DFT results

Q: What does DFT (r2SCAN) give for the orthorhombic Hf2PdSi2 (100) surface [#71] (3.8 Å film)?
A: The mean distance to the nearest neighbour is 2.535 Å, the distance between the film's outermost nuclei is 2.189 Å and the shortest distance between two atoms is 2.449 Å.

Task: estimate the DFT (r2SCAN) result for the Sb_Se defect in tetragonal Al4C2SSe [#82] (1 in 8).
Answer: calculated widest gap near the Fermi level 0.946 eV and calculated gap between filled and empty levels 0.210 eV

Q: What does PET-OMat-S+D3(BJ) (machine-learned potential) give for a vanadium dopant on a Hf site in monoclinic HfS3 [#11] (1 in 8)?
A: The substitution energy is 2.83 eV.

Task: estimate the hybrid DFT (HSE06) result for the cubic TaRu2In (110) surface [#225] (8.9 Å film) (remark: doubtful).
Answer: density of states within about 0.2 eV of the Fermi level 0.331 states/eV per atom